Simulation summary

* VP₂O₆ (C2/c): r²SCAN+U shear modulus 54.9 GPa, Young's modulus 137 GPa